Computed values

formula	symmetry	method	resistivity at 300 K of a square wire 8 nm wide in r2SCAN, with any correction for spin-orbit coupling [μΩ cm]	Drude lifetime of the electrons at 300 K [fs]	phonon-limited resistivity at 77 K by Ziman's formula in r2SCAN, with any correction for spin-orbit coupling [μΩ cm]	plasma energy in r2SCAN [eV]	rise of the phonon-limited resistivity with temperature at 300 K in r2SCAN, with any correction for spin-orbit coupling [% per K]	ratio of the highest to the lowest resistivity by direction in r2SCAN, with any correction for spin-orbit coupling
Ho3Cu2Ga4	No. 156	DFT (r2SCAN)	64.6	14.7	11.03	2.43	0.349	5.68